DFT results

HSEsol+SOC predicts that a (101)-oriented film of Sr2Sb2Te (thickness t ≈ 12 Å (ordered-cell indices), As substitution at the outermost Sb sites) (remark: doubtful: so small a gap may close between the k-points) has a calculated bandgap of 0.02 eV.
DFT (PBEsol) gives a GaMn2Mo(110) slab in Fm-3m (t_film = 4.1 Å) (remark: doubtful) a calculated bandgap of 0.00 eV.
vdW-DF-cx predicts that an AgV3S6(11-20) slab in R-3 (t_film = 8.2 Å) has a calculated bandgap of 0.00 eV.
HSE06 hybrid DFT predicts that In6Ir4Ba in I-42m has a calculated bandgap of 0.00 eV.